Within PBEsol+U+SOC, BaSr2NiSi2O8 in P-3m1 is found to have a calculated band gap of 3.83 eV.